[PET-OMAD-S (machine-learned potential)] TiSiO4 in Cmmm, (010) surface, 12.6 Å film: E_surf = 1.0 J/m^2
[GGA-PBEsol] barium bismuth oxide (BaBi₂O₆) in P-31m, (10-11) slab, d_slab = 7.4 Å: E_surf = 0.7 J/m^2